bixbyite In2O3 [Ia-3], Te on O's site, charge +1, spin 1/2, about C1 symmetry, nucleus: In with 6 O at 2.12 to 2.25 Å, 4.24 Å from the atom with the most spin by r²SCAN on HSE06 geometries (remark: this charge is never the stable one; the isotropic part lacks core polarization) -> ¹¹⁵In isotropic hyperfine constant 111 MHz, axial hyperfine parameter b for indium-115 (with A∥ = a + 2b) 5.64 MHz